Simulation summary

In3Ga2P4As (Imm2) by LAK -> calculated VBM–CBM gap 1.50 eV
TaWN2 (P3m1), (0001) plane strained biaxially by +1.5% by DFT (PBE) -> electronic DOS in a window of about ±0.2 eV centered on the Fermi energy 0.720 states/eV per atom, average electron speed at the Fermi level 2.886 10⁵ m/s, strain energy 4.486 meV per atom, average in-plane stress (tensile positive) 3.828 GPa
Cd2SeTe (P3m1), -1.5% (11-20) biaxial strain, out-of-plane dimension fixed by Stillinger-Weber (force field) (remark: without LO-TO splitting) -> top zone-centre optical mode 248 cm⁻¹
InGaAlSb3 (Imm2), -1% biaxial strain in the (100) plane by DFT (PBEsol) -> mean atomic volume 30.4 Å3/atom